Simulation summary

PBEsol run on Al2O6SnSr (No. 121) finished: mean electron effective mass = 0.31 electron masses
r2SCAN run on ordered In0.5Ga0.5Se, free-standing 2D crystal finished: lowest optical phonon at the zone centre (negative if imaginary) = 47.47 cm⁻¹
PBE+D3(BJ) run on CdZnCl4 (C2/m), +1.2% biaxial strain in the (100) plane finished: longest distance from Cd to its first shell of neighbours = 2.651 Å, strain normal to the (100) plane = -0.990 %
PET-MAD-S 1.6 (machine-learned potential) run on AgAl (No. 59), under biaxial strain of +2.4% in the (010) plane (remark: without LO-TO splitting) finished: highest zone-center phonon frequency = 256 cm⁻¹
vdW-DF2 run on Ba2BiTaO6 (R-3), -1% biaxial strain in the (0001) plane finished: volume = 17.0 Å³ per atom
LAK run on IrPd2PtSi4 (No. 6) finished: density of states within about 0.2 eV of the Fermi level = 0.206 states/eV per atom
PBEsol run on O3PRu, free-standing 2D crystal finished: density of states at the Fermi level = 0.240 states/eV per atom, largest spin moment on one atom = 0.684 μB
PET-OMAD-S (machine-learned potential) run on ordered Hf0.25Ti0.75O2 (No. 8), under biaxial strain of +2% in the (100) plane (remark: doubtful) finished: energy relative to the unstrained cell = 6.650 meV/atom, mean in-plane stress, positive in tension = 4.281 GPa
PBEsol run on CGe3PbSi3 (No. 8) finished: volume = 19.8 Å³ per atom
r2SCAN+rVV10 run on In4N5Y (No. 71) finished: mean electron effective mass = 0.09 electron masses
PBE+D3(BJ) run on tetradymite-type Sb2SeTe2, under biaxial strain of +2.25% in the (0001) plane finished: energy relative to the unstrained cell = 6.894 meV/atom, mean in-plane stress, positive in tension = 1.630 GPa
HSE06@PBE run on AuF4Ga (No. 65) (remark: doubtful: the step to a band edge, which was taken from another method's bands, may not hold here) finished: calculated band gap = 1.40 eV
optB88-vdW run on ordered Ta0.5Nb0.5Ru (No. 123) finished: volume = 16.1 Å³ per atom
PET-OMat-S (machine-learned potential) run on cubic perovskite MoO3Sr finished: shear modulus (Hill average) = 51.82 GPa, Young's modulus (Hill average) = 139.6 GPa, elastic constant C11 = 215.8 GPa, elastic constant C12 = 120.0 GPa, elastic constant C44 = 54.63 GPa, Poisson's ratio (Hill average) = 0.347 [experiment: shear modulus = 70 GPa (cubic perovskite)]
PET-OMAD-S (machine-learned potential) run on ordered Na0.5Li0.5Ta0.5Nb0.5O3 (No. 146), +3% biaxial strain in (11-20), no Poisson relaxation finished: energy relative to the unstrained cell = 14.43 meV/atom, mean in-plane stress, positive in tension = 6.089 GPa
PBEsol run on ordered Ta0.5Nb0.5O2 (No. 47) finished: formation energy = -2.67 eV per atom